Simulation summary

According to r2SCAN, ordered Sr0.5Ca0.5Ga2O4 (Imm2, #44) has a Sr RMS displacement per axis at 298 K of 0.113 angstrom, a Ca RMS displacement per axis at 298 K of 0.090 angstrom, a Ga RMS displacement per axis at 298 K of 0.079 angstrom and an O RMS displacement per axis at 298 K of 0.110 angstrom.
At the r2SCAN+U level, Mg14ZnNiO16 (P4/mmm) shows a Mg RMS displacement per axis at 298 K of 0.063 angstrom, a Zn RMS displacement per axis at 298 K of 0.066 angstrom, a Ni RMS displacement per axis at 298 K of 0.058 angstrom and an O RMS displacement per axis at 298 K of 0.063 angstrom.
At the r2SCAN level, AsOYZn (P4/nmm, #129) shows an Y RMS displacement per axis at 298 K of 0.079 angstrom, a Zn RMS displacement per axis at 298 K of 0.108 angstrom, an As RMS displacement per axis at 298 K of 0.095 angstrom and an O RMS displacement per axis at 298 K of 0.082 angstrom.
At the r2SCAN level, NZP-type BaO24P6Zr4 shows a Ba RMS displacement per axis at 298 K of 0.179 angstrom, a Zr RMS displacement per axis at 298 K of 0.070 angstrom, a P RMS displacement per axis at 298 K of 0.075 angstrom and an O RMS displacement per axis at 298 K of 0.114 angstrom.
At the r2SCAN level, Sr4LaO(BO3)3 (Cm) shows a Sr RMS displacement per axis at 298 K of 0.101 angstrom, a La RMS displacement per axis at 298 K of 0.091 angstrom, a B RMS displacement per axis at 298 K of 0.089 angstrom and an O RMS displacement per axis at 298 K of 0.117 angstrom.
According to r2SCAN, B2Cs2LaLiO6 (Pbcm, #57) has a Cs RMS displacement per axis at 298 K of 0.141 angstrom, a Li RMS displacement per axis at 298 K of 0.114 angstrom, a La RMS displacement per axis at 298 K of 0.084 angstrom, a B RMS displacement per axis at 298 K of 0.098 angstrom and an O RMS displacement per axis at 298 K of 0.121 angstrom.
According to r2SCAN+rVV10, CNb2S2 (R-3m, #166) has a Nb RMS displacement per axis at 298 K of 0.069 angstrom, a C RMS displacement per axis at 298 K of 0.072 angstrom and a S RMS displacement per axis at 298 K of 0.074 angstrom.
According to r2SCAN, La2N2S (C2/c, #15) has a La RMS displacement per axis at 298 K of 0.075 angstrom, a N RMS displacement per axis at 298 K of 0.087 angstrom and a S RMS displacement per axis at 298 K of 0.084 angstrom.
At the r2SCAN level, Al2S3 (R-3c, #167) shows an Al RMS displacement per axis at 298 K of 0.081 angstrom and a S RMS displacement per axis at 298 K of 0.073 angstrom.
At the r2SCAN level, B6O18Pb8Zn (R-3, #148) shows a Pb RMS displacement per axis at 298 K of 0.122 angstrom, a Zn RMS displacement per axis at 298 K of 0.106 angstrom, a B RMS displacement per axis at 298 K of 0.112 angstrom and an O RMS displacement per axis at 298 K of 0.137 angstrom.
According to r2SCAN+U, CaFe3O5 (Cmcm, #63) has a Ca RMS displacement per axis at 298 K of 0.079 angstrom, a Fe RMS displacement per axis at 298 K of 0.070 angstrom and an O RMS displacement per axis at 298 K of 0.075 angstrom.
At the r2SCAN level, O4RhTa (I4_1md, #109) shows a Rh RMS displacement per axis at 298 K of 0.050 angstrom, a Ta RMS displacement per axis at 298 K of 0.059 angstrom and an O RMS displacement per axis at 298 K of 0.071 angstrom.
At the r2SCAN level, corundum-type Mg4Ta2O9 (P-3c1) shows a Mg RMS displacement per axis at 298 K of 0.072 angstrom, a Ta RMS displacement per axis at 298 K of 0.056 angstrom and an O RMS displacement per axis at 298 K of 0.071 angstrom.
At the r2SCAN+U level, CrO7P2Sr (P2_1/c, #14) shows a Sr RMS displacement per axis at 298 K of 0.090 angstrom, a Cr RMS displacement per axis at 298 K of 0.082 angstrom, a P RMS displacement per axis at 298 K of 0.074 angstrom and an O RMS displacement per axis at 298 K of 0.097 angstrom.
At the r2SCAN+rVV10 level, CsHg2Br5 (P21/m) shows a Cs RMS displacement per axis at 298 K of 0.200 angstrom, a Hg RMS displacement per axis at 298 K of 0.215 angstrom and a Br RMS displacement per axis at 298 K of 0.190 angstrom.
At the r2SCAN level, AuCaIn (Pnma, #62) shows a Ca RMS displacement per axis at 298 K of 0.111 angstrom, an Au RMS displacement per axis at 298 K of 0.108 angstrom and an In RMS displacement per axis at 298 K of 0.104 angstrom.
At the r2SCAN level, CoMn2Sn (Imm2, #44) shows a Mn RMS displacement per axis at 298 K of 0.087 angstrom, a Co RMS displacement per axis at 298 K of 0.089 angstrom and a Sn RMS displacement per axis at 298 K of 0.080 angstrom.
According to r2SCAN, CFO3Rb3 (R-3c, #167) has a Rb RMS displacement per axis at 298 K of 0.160 angstrom, a C RMS displacement per axis at 298 K of 0.140 angstrom, an O RMS displacement per axis at 298 K of 0.181 angstrom and a F RMS displacement per axis at 298 K of 0.136 angstrom.
At the r2SCAN level, CrEr3S6 (Pnnm, #58) shows an Er RMS displacement per axis at 298 K of 0.077 angstrom, a Cr RMS displacement per axis at 298 K of 0.072 angstrom and a S RMS displacement per axis at 298 K of 0.078 angstrom.
According to r2SCAN+rVV10, AsInSr (Pnma, #62) has a Sr RMS displacement per axis at 298 K of 0.111 angstrom, an In RMS displacement per axis at 298 K of 0.111 angstrom and an As RMS displacement per axis at 298 K of 0.110 angstrom.
At the r2SCAN level, LaLiO4Ti (P4/nmm, #129) shows a Li RMS displacement per axis at 298 K of 0.117 angstrom, a La RMS displacement per axis at 298 K of 0.070 angstrom, a Ti RMS displacement per axis at 298 K of 0.065 angstrom and an O RMS displacement per axis at 298 K of 0.089 angstrom.
At the r2SCAN level, Al2MgSi2 (P-3m1, #164) shows a Mg RMS displacement per axis at 298 K of 0.127 angstrom, an Al RMS displacement per axis at 298 K of 0.096 angstrom and a Si RMS displacement per axis at 298 K of 0.092 angstrom.
At the r2SCAN level, DySnGe (Cmcm) shows a Dy RMS displacement per axis at 298 K of 0.079 angstrom, a Sn RMS displacement per axis at 298 K of 0.093 angstrom and a Ge RMS displacement per axis at 298 K of 0.091 angstrom.
According to r2SCAN, CuIrS4Si (Imma, #74) has a Cu RMS displacement per axis at 298 K of 0.093 angstrom, an Ir RMS displacement per axis at 298 K of 0.054 angstrom, a Si RMS displacement per axis at 298 K of 0.070 angstrom and a S RMS displacement per axis at 298 K of 0.065 angstrom.